- diffusion of the pair of substitutional C and a vacancy on N sites along the Σ5 (210)[001] symmetric tilt grain boundary in rock-salt TiN: RPBE (remark: not checked against measurements) migration barrier E_m, [001] direction 3.19 eV, migration barrier E_m, [1-20] direction 3.38 eV, lowest-direction migration energy relative to bulk -0.94 eV, migration barrier in the easiest direction minus the bulk's, plus the segregation energy -0.97 eV
- isolated Zr adatom at the A-type step (square microfacet) of Cu(111): DFT (PBEsol) (remark: the same calculation in r2SCAN+rVV10 missed its lab check on barriers; the adatom is metastable, as it's lower once it enters or rearranges the surface) E_a for hopping on the upper terrace 0.048 eV, hopping activation energy along the base of the step 0.208 eV, energy barrier for an adatom at the upper step edge to hop down to the lower terrace 1.274 eV, ES barrier for descent by hopping, E_saddle(step) − E_saddle(terrace) 1.226 eV, downhill exchange barrier at the step, from the upper edge 0.212 eV, additional step-edge barrier for exchange descent, taken as descent saddle energy minus terrace saddle energy 0.165 eV
- monoclinic P21/c HfO2 co-doped with Ba (6.25%) and Nb (12.5%) on the cation sublattice, no applied stress, one SQS realization with cell contents Hf26Nb4Ba2O64: DFT (r2SCAN) (remark: not checked against measurements) energy difference from the polar Pca2_1 phase, E − E(Pca2_1) -69.1 meV per formula unit
- ordered Hf0.5Zr0.5O2 in Cmmm, No. 65, Ar in an interstitial position: r²SCAN with HSE06 band edges (remark: the carriers may be the host's own; a lower state may be missing; the guest may have taken a host atom's site; a further charge may be stable) most positive stable charge 2 e
- wurtzite ZnO in P63mc, Ru on Zn's site, charge +2, no free-carrier scattering, 1e20 defects/cm³, averaged over directions: r²SCAN + T-matrix and Boltzmann transport (remark: this method missed its lab check on dopants that give free carriers; the defect's scattering is probably a little low) lattice thermal conductivity κ_L at 200 K 37.5 W/(m K), lattice thermal conductivity κ_L at 400 K 21.1 W/(m K), lattice thermal conductivity κ_L at 600 K 14.4 W/(m K)
- reaction Ru(cymene)(tmm)* → Ru(CH2C(CH)CH2)(cymene)* + H* on Ru(0001) precovered with 7.5 O per nm², 1.59 nm² cell, cymene: p-cymene, tmm: trimethylenemethane: harmonic transition-state theory on rev-vdW-DF2 (remark: this method missed its lab check on clean surfaces' barriers; any barrier to entering the layer is left out; may be too fast, as any rise to the separated fragments isn't counted) log10(s_r) at 300 °C, with s_r the reactive sticking coefficient without blocking by the layer 0.0
- bare (0001)-oriented slab of hexagonal La2O3, surface O atom (bonded to 4 La; 0.9 Å below the adsorbate-free surface's top heavy atom; one of 3 alike) beside reacted hexafluorobutadiene (split into 3 × F (on La) and C4F3 (on La and O)), adsorbed at a surface density of 0.83 × 10¹⁴ per cm²: HSE06 ΔSCF on r²SCAN+rVV10 geometries (remark: its lab check passed, but had no case like this; other products may be lower; a little less sure, as it converged slowly) O 1s BE (vs. E_vac of the adsorbate-free surface, one-point calibration to experiment) 533.20 eV
- amorphous mixed oxide of indium, gallium and zinc in the atomic proportions 1:2:1, H atom (neighbours In at 1.76 Å (which has 5 O), Ga at 2.06 Å (4 O); nearest O at 2.41 and 2.58 Å) at an O vacancy with two H 2.2 and 4.7 Å away (charge +2; as one H on metal and a hydroxyl; the missing O was bonded to 2 In, 1 Ga and 1 Zn; the metals nearest to the vacant site are Zn at 2.0 Å, Ga at 2.1 Å, In at 2.5 Å, In at 2.9 Å and Ga at 3.2 Å): DFT (r2SCAN) (remark: such values missed their lab check, which had only other elements; a learned potential made the glass) ²H quadrupole coupling C_Q (eQV_zz/h) 0.048 MHz, EFG tensor asymmetry 0.39
- substitutional F on the O site in amorphous Ga-Zn-O (Ga:Zn = 1:2): hybrid DFT (HSE06) (remark: a learned potential made the glass; not checked against measurements; a lower hop is often missed; one hop doesn't show how mobile it is; the sites that gave a value needn't be typical) standard deviation over sites of the lowest single-hop barrier for F migration, charge +1 0.43 eV
- CrF3(01-12) at its fivefold site, reaction Cr* + F* + H(Me2amd)(g) → Cr(Me2amd)* + HF(g) (Me2amd = N,N'-dimethylacetamidinate) at a top Cr atom (originally bonded to 5 F), lateral cell area of 1.27 nm²: r²SCAN+rVV10 (remark: not checked against measurements) ΔE of ligand uptake -1.64 eV
- surface reaction Rh(CH2CHCH2)(CO)2_ads → Rh(CH2CHCH2)(CO)_ads + CO_ads on Rh(211) with an O precoverage of 7.5 × 10¹⁴ atoms/cm², simulation cell of 1.07 nm² in the surface plane: harmonic transition-state theory on r²SCAN+rVV10//rev-vdW-DF2 (remark: the same calculation in rev-vdW-DF2 missed its lab check on clean surfaces' barriers; the layer rearranges into a higher form than its reference, and a lower one may exist; the slab's lower magnetic state isn't used; may be too fast, as any rise to the separated fragments isn't counted) lg(k_fwd/s⁻¹) at 200 °C 9.3, lg(k_fwd/s⁻¹) at 300 °C 10.0, lg(k_fwd/s⁻¹) at 400 °C 10.6, log10(s_r) at 300 °C, with s_r the reactive sticking coefficient without blocking by the layer 0.0
- V2AlC in P63/mmc, Fe on V's site: optB86b-vdW on r²SCAN geometries (remark: not checked against measurements) dissolution energy of Fe with elemental bulk Fe and V as reference states 1.32 eV
- Si(100)-(2×1), with one H on each dimer atom, etch step (*Si)2(*SiH)CH + F2(g) → (*Si)(*SiH)CHF + *SiF (F2 breaking the C-Si back bond; C in place of the reacting Si atom), 1.18 nm² cell: RPBE//r²SCAN+rVV10 (remark: not checked against measurements) E(product) − E(separated reactants) -4.11 eV, E(product) − E(separated reactants) at the best site found -4.32 eV
- amorphous mixed oxide of indium, gallium and zinc in the atomic proportions 3:2:1, O atom (bonded to 2 In and 2 Ga; 2.34 Å from the defect) at an O vacancy holding one H (charge -1; as H on metal; the missing O was bonded to 1 In, 2 Ga and 1 Zn; nearest metals Ga at 1.8 Å, In at 1.9 Å, Ga at 2.3 Å, Zn at 2.3 Å and Ga at 3.5 Å): DFT (r2SCAN) (remark: such values missed their lab check; a learned potential made the glass; metals trap two of the electrons, and in HSE06 such forms are almost never as stable as charge +1) nuclear quadrupole coupling constant C_Q of ¹⁷O -3.21 MHz, EFG tensor asymmetry 0.31
- bare β-Si3N4(0001), C atom (bonded to 2 H, O and C; C-O 1.45 Å, C-C 1.51 Å; one of 2 alike) of intact adsorbed Si(OEt)4, coverage 0.67 per nm²: PBEsol ΔSCF on r²SCAN+rVV10 geometries (remark: its lab check passed, but had no case like this; the surface is metastable, as it has a lower form; partly dissociated, with a bond stretched by over 18%) C 1s BE (vs. E_vac of the adsorbate-free surface, one-point calibration to experiment) 292.04 eV
- wurtzite aluminum nitride, Be substituting for Al, charge 0, spin 1/2, about C3v symmetry, nucleus: Al with 4 N at 1.87 to 1.90 Å, 1.89 Å from the atom with the most spin, mean of 3 alike: DD-PBE0 on HSE06 geometries (remark: the isotropic part lacks core polarization) isotropic component of the aluminum-27 hyperfine interaction -27.2 MHz, axial part b of the aluminum-27 hyperfine interaction (A∥ = A_iso + 2b) 1.05 MHz
- amorphous In-Ga-Zn oxide (In:Ga:Zn = 2:1:3), O atom (bonded to 3 In and 1 Zn; 2.84 Å from the defect) at an O vacancy holding one H (charge -1; as H on metal; the missing O was bonded to 2 In and 2 Zn; nearest metals In at 2.2 Å, In at 2.3 Å, Zn at 2.4 Å, Ga at 2.9 Å and Zn at 3.0 Å): DFT (r2SCAN) (remark: not checked against measurements; a learned potential made the glass; it may ionize in a larger cell; metals trap two of the electrons, and in HSE06 such forms are almost never as stable as charge +1; without the cell's charged background, about 0.2 eV higher per unit of positive charge; with the core hole its sign may differ) initial-state contribution to the O 1s binding energy shift from the average over O atoms in the defect-free film -0.17 eV, O 1s binding energy shift without final-state effects, relative to the same atom in the absence of the defect -0.01 eV
- Si at the Σ3 (111)[1-10] symmetric tilt grain boundary of bcc Ta, 0.76 nm² per solute atom: DFT (r2SCAN) (remark: this method missed its lab check) energy change on moving the solute from a substitutional site in bulk Ta to the most stable segregation site -1.71 eV
- CH3 adsorbed on Si-terminated CoSi2(111) precovered with 1.3 iPr-amd per nm², 1.49 nm² cell, iPr-amd: N,N'-diisopropylacetamidinate: optB88-vdW//rev-vdW-DF2 (remark: the same calculation in rev-vdW-DF2 missed its lab check on clean surfaces; the clean surface's cell may differ in width) shift in adsorption energy vs. the clean surface (positive if weaker) 0.06 eV
- zincblende gallium phosphide in F-43m, No. 216, Nb substituting for Ga, net magnetization 1 μB (q = +1), 2 μB (q = 0): HISS + one-dimensional multiphonon theory with HSE06 coupling (remark: from an extrapolated curve; other routes probably dominate; such values missed their lab check badly, and real capture can be far faster) σ_p (direct multiphonon, 300 K, q = 0) 3.5e-21 cm²
- 4H-silicon carbide in P63mc, No. 186, Mn substituting for Si, 4H polytype, quasi-cubic Si site, q = -1, spin moment 4 μ_B, defect density 1e20 cm⁻³, without phonon-carrier scattering, isotropic average: r²SCAN + T-matrix and Boltzmann transport (remark: this method missed its lab check on dopants that give free carriers; the defect's scattering is probably a little low; leaves out scattering by the defect's spin or reorientation; rough, as its electronic state depends on the k-points; sensitive to a small gap between the defect's levels) loss of lattice thermal conductivity (LTC) at 300 K 60 %, excess thermal resistivity at 300 K 3.6 m K/kW
- amorphous GaZnO_x (Ga/Zn = 2/1), O atom (bonded to 2 Ga and 1 Zn; 3.21 Å from the defect) at an O vacancy (charge 0; the missing O was bonded to 2 Ga and 1 Zn; nearest metals Ga at 1.4 Å, Ga at 1.6 Å, Zn at 2.4 Å, Ga at 3.1 Å and Ga at 3.3 Å): DFT (r2SCAN) (remark: such values missed their lab check; a learned potential made the glass) nuclear quadrupole coupling constant C_Q of ¹⁷O 4.08 MHz, EFG tensor asymmetry 0.80
- amorphous InGaO_x (In/Ga = 1/2), O atom (bonded to 1 In and 2 Ga; 3.93 Å from the defect) at an O vacancy holding one H (charge -1; as H on metal; the missing O was bonded to 3 Ga; nearest metals Ga at 1.6 Å, Ga at 2.1 Å, Ga at 2.9 Å, In at 3.1 Å and In at 3.4 Å): HSE06 on r²SCAN geometries (remark: such values missed their lab check; a learned potential made the glass; metals trap two of the electrons, and in HSE06 such forms are almost never as stable as charge +1; includes a lasting rearrangement of the glass) nuclear quadrupole coupling constant C_Q of ¹⁷O 5.06 MHz
- copper dialuminide (CuAl2) in I4/mcm, No. 140, C16 structure, uniaxial tension along [110], all other stress components relaxed: DFT (r2SCAN) (remark: past the first instability in r2SCAN) transverse strain along [001] at 5% tensile strain -1.3 %, transverse strain along [001] at 7.5% tensile strain -1.4 %, transverse strain along [001] at 10% tensile strain -1.0 %, transverse strain along [001] at 12.5% tensile strain -0.7 %
- amorphous InZnO_x (In/Zn = 1/5), O atom (bonded to 4 Zn; 3.85 Å from the defect) at interstitial H (charge -1; as a hydroxyl; nearest metals Zn at 2.3 Å, Zn at 2.3 Å, Zn at 2.5 Å, Zn at 2.5 Å and In at 2.6 Å): DFT (r2SCAN) (remark: such values missed their lab check; a learned potential made the glass; it may ionize in a larger cell; metals trap two of the electrons, and in HSE06 such forms are almost never as stable as charge +1) nuclear quadrupole coupling constant C_Q of ¹⁷O 4.29 MHz, EFG tensor asymmetry 0.35
- amorphous mixed oxide of indium, gallium and zinc in the atomic proportions 2:3:1, Ga atom (bonded to 5 O; 3.67 Å from the defect) at interstitial H (charge +1; as a hydroxyl; nearest metals Ga at 2.4 Å, Ga at 2.5 Å, Ga at 3.2 Å, Ga at 3.2 Å and In at 3.5 Å): HSE06 on r²SCAN geometries (remark: such values missed their lab check; a learned potential made the glass; includes a lasting rearrangement of the glass) C_Q (e²qQ/h) of ⁷¹Ga -38.1 MHz
- InAl3P4 in P-43m, interstitial Ar, an ordered alloy: DD-RSH-CAM (remark: the carriers may be the host's own; a lower state may be missing; this method missed its lab check) most positive stable charge 2 e, lowest stable defect charge state 0.00 e
- gas-phase dissociation BMe2(NC4H8) → BMe2 + NC4H8, ligand: pyrrolidino: r²SCAN-D4//ωB97X-D3(BJ) (remark: not checked against measurements) bond cleavage energy at 0 K 4.91 eV
- acetylacetone (enol) adsorbed on fluorinated bixbyite Y2O3(111), with 9.3 F per nm², coverage 0.52 per nm², reacted: split into C5H7O2 (on Y) and H (on O), 1 O-H bond opened: ωB97M-V//r²SCAN+rVV10 (remark: not checked against measurements; one of several forms of this termination; other products may be lower) reactive adsorption energy E_ads vs. gas-phase adsorbate (more negative = stronger binding) -1.79 eV
- amorphous mixed oxide of indium, gallium and zinc in the atomic proportions 1:3:6, O atom (bonded to 2 Ga and 1 Zn at 1.84 to 1.99 Å), quenched sample no. 7, free of defects: HSE06 on r²SCAN geometries (remark: such values missed their lab check; a learned potential made the glass) nuclear quadrupole coupling constant C_Q of ¹⁷O 5.41 MHz
- Si2Cl6(ad) → 2 SiCl3(ad) on Si-terminated NiSi2(111), precovered with 7.8 Cl per nm², simulation cell of 1.15 nm² in the surface plane: RPBE//rev-vdW-DF2 (remark: only an estimate, as no saddle converged; the clean surface's value is doubtful; it binds differently on the clean surface) ΔE_a,app (covered − clean), with gas-phase reference states 0.96 eV
- intermediate in the aqueous cleavage of the Sn-O bond of Sn(OH)3-OSn(OH)2CH3 (a cluster model of a tin-oxo resist) by HF with H3O⁺, 3 further explicit waters, etchant at 1 mol/L, its parts already together, a path on which the metal first binds the new group; at this point: with the bond whole and a new group other than water on the metal: ωB97M-V/SMD//B3LYP-D4 Wiberg bond order between the central Sn and the leaving O 0.38, IAO charge on the central Sn atom 2.00 e, IAO partial charge of the leaving oxygen atom -0.86 e, Sn-F Wiberg bond order (new bond) 0.46